We ran r2SCAN on an H atom (neighbours Zn at 1.75 Å (which has 4 O); nearest O at 2.52 and 2.56 Å) with the most spin in its sphere at interstitial H (charge 0; as H on metal; nearest metals Zn at 1.8 Å, Zn at 2.3 Å, In at 3.2 Å, Ga at 3.2 Å and In at 3.3 Å) in amorphous form of InGaZnO$_4$ (remark: a learned potential made the glass; the structure isn't a minimum in HSE06; this form is never the stable one in HSE06) and found that its site-projected s spin magnetisation (PAW sphere) is 0.268 electrons.